compound, space group, theory, remark, mixing energy relative to Ti₂Co₂NiAl and Nb₂Co₂NiAl in the Cmmm structure [meV atom⁻¹]
TiNbCo₂NiAl, "C2/m, no. 12", LDA (VWN), doubtful: it includes the strain energy of another functional's geometry, 26.80
Ti3NbCo4Ni2Al2, Cm, DFT-PBEsol, doubtful: the cell and its end members may not have kept one structure, 17.20